Simulation summary

InGaZnO4 in a low-density amorphous state at 5.53 g/cm³, In atom (bonded to 5 O; 3.95 Å from the defect) at an O vacancy (charge +2; the missing O was bonded to 1 In, 1 Ga and 1 Zn; nearest metals Ga at 1.8 Å, Zn at 1.8 Å, In at 2.2 Å, Zn at 2.8 Å and Zn at 3.3 Å) | LAK on r²SCAN geometries (remark: such values missed their lab check, which had only other elements; a learned potential made the glass; the sign means little, as η is near 1) | ¹¹⁵In NMR quadrupolar coupling parameter C_Q: 263 MHz